Calculated properties

Within LDA on rescaled PBEsol geometries, the [011]-oriented step edge on the aluminum-terminated (100) face of nickel monoaluminide in No. 221 (unreconstructed, one layer high, from the vicinal (3 -1 1) surface with terraces 6.1 Å wide, second lowest-energy edge termination in PBEsol at midway chemical potentials, whose least coordinated atom is Al with 6 neighbours, stoichiometric) (remark: the same calculation in r2SCAN+rVV10 missed its lab check) is found to have a step energy per repeat unit along the edge of 460 meV and a formation energy per unit length of step edge of 114.5 meV/Å.